Calculations on the reaction O-H* + MoCl5 → O-MoCl4* + HCl at a full inhibitor layer of butanoic acid (bound by nPrCOOH + OH* → C4H7O2* + H2O; 3.4 per nm²), less one molecule per cell, on non-crystalline SiO2 with 4.1 surface OH groups per square nanometer (supercell area of 1.45 nm²) with HSE06-D3(BJ)//r2SCAN+rVV10 (remark: not checked against measurements; one patch of a glass that a learned potential made; the separated products may be too high; the slab has a lower form) yield a reaction energy from the separated reactants to the separated products of -0.74 eV. With r2SCAN+rVV10//rev-vdW-DF2, we obtain for the Cl-transfer step from adsorbed AlHCl to the Ru(0001) surface, AlHCl* → AlH* + Cl* (remark: this method puts whole depositions too far uphill) a reaction energy at infinite separation of the adsorbed species of 0.23 eV. With r2SCAN+rVV10//rev-vdW-DF2, we obtain for the O-transfer step from adsorbed WOF2 to the W(110) surface, WOF2* → WF2* + O* (remark: this method puts whole depositions too far uphill) a reaction energy at infinite separation of the adsorbed species of -0.76 eV. Calculations on CCHCHCC(ads) → CHCHCC(ads) + C(ads) on Mo(111) with RPBE//rev-vdW-DF2 (remark: not checked against measurements) yield a reaction energy at infinite separation of the adsorbed species of 0.11 eV.